First-principles data

Q: What does r²SCAN+D3(BJ) give for the point defect Fe$_\text{Ga}$ (site 1 of 4) in Ga$_{4}$In$_{4}$SSe$_{7}$ (No. 8) (1 in 8)?
A: The net spin moment of the cell is 4.933 μB and the largest spin moment on one atom is 3.640 μB.

Q: What does r²SCAN give for the point defect v$_\text{Au}^{×}$ (site 2 of 2) in Au$_{3}$Pt$_{12}$V (No. 123) (32-atom cell) (remark: doubtful)?
A: The net spin moment of the cell is 1.537 μB.

Q: What does CAM-B3LYP give for the point defect In$_\text{Sr}$ in GeS$_{5}$Sr$_{4}$ (No. 79) (1 in 16)?
A: The net spin moment of the cell is 1 μB and the largest spin moment on one atom is 0.288 μB.

Task: estimate the r²SCAN+rVV10 result for the point defect V$_\text{Nb}^{×}$ in barium manganese niobate (No. 164) (30-atom cell).
Answer: net spin moment of the cell 5 μB and largest spin moment on one atom 2.576 μB